15R-silicon carbide, substitutional germanium on the silicon site (Ge_Si) (site 5 of 5), 1 of 35 replaced | BEEF-vdW (remark: doubtful: it includes the strain energy of another functional's geometry) | energy of substitution: 1.4 eV
triclinic La5B2N4O2 (P-1), substitutional sulfur on the oxygen site (S_O), 1 of 4 replaced | vdW-DF-C09 (remark: doubtful: it includes the strain energy of another functional's geometry) | energy of substitution: 2.3 eV